Simulation summary

BaMgCu2(11-20) surface (R-3m, #166), 6.8 Å thick film | GGA-PBEsol | theoretical electronic band gap: 0.00 eV
MgYPt2, (110) film, about 7 Å thick, with Al for the outermost Mg | HSE | theoretical electronic band gap: 0.00 eV
AcFBrI (R3m, #160) | HSEsol | theoretical electronic band gap: 4.46 eV
MgZrRhIn(110) surface (F-43m, #216), 7.0 Å thick film | LDA+SOC | theoretical electronic band gap: 0.00 eV